Simulation summary

Within DFT-HSE06, SrSn3Ti4O12 in Amm2 (-1.5% uniaxial strain along [010], other dimensions held) is found to have a calculated bandgap of 2.33 eV.
Within DFT-HSE06, Si5Ge4Sn in Imm2 (+1.2% uniaxial strain along [001]) is found to have a unit-cell parameter a of 3.968 angstrom, a b-axis length of 3.973 angstrom, a c-axis lattice parameter of 28.58 angstrom, a mass per unit volume of 4.051 g/cm^3, an average distance from each atom to its closest neighbor of 2.425 angstrom and a d_min(Si–first shell) of 2.384 angstrom.
Within DFT (LDA), cesium hexachloroantimonate in R-3m is found to have a calculated smallest direct gap of 1.691 eV.
Within DFT-HSE06, Mo3Pd5 in Pmm2 is found to have an average volume per atom of 15.1 Å³ per atom.
Sr2Pd2Al in Fdd2 (+1% isotropic strain within the (001) plane) was studied in DFT-r2SCAN, where its maximum distance from Pd to its first-shell neighbors equals 2.578 angstrom and its out-of-plane strain ε⊥ for the (001) orientation equals -0.900 %.
Within rev-vdW-DF2, Mg2CdI6 in C2/m (P = 4 GPa) is found to have a calculated bandgap of 2.06 eV.
NiPbH6 in R-3m (-2.4% isotropic strain within the (10-10) plane) was studied in revTPSS, where its calculated smallest direct gap equals 2.593 eV.
NaBeAs in P4/nmm was studied in SevenNet-0 (machine-learned potential) (remark: without LO-TO splitting), where its highest optical phonon frequency at Γ equals 478 cm⁻¹.